At the r2SCAN+rVV10 level, Cd3Zn2TeSe4 (Imm2) shows a K_0 of 55 GPa.
At the r²SCAN level, Ir5Si3 (R-3m) shows a K_0 of 270 GPa.
According to r2SCAN+U, Rb3CuO2 (P41212) has a K_0 of 25 GPa.
At the r²SCAN level, NiPtO3 (R-3) shows a K_0 of 207 GPa.
At the r2SCAN+U level, Sr2Cu2O5 (Pnma) shows a K_0 of 77 GPa.
According to r2SCAN+rVV10, YThGeAs (R3m) has a K_0 of 85 GPa.
According to r2SCAN+rVV10, KNbS2 (R3m) has a K_0 of 81 GPa.
At the r²SCAN level, CaIr2P2 (P3221) shows a K_0 of 149 GPa.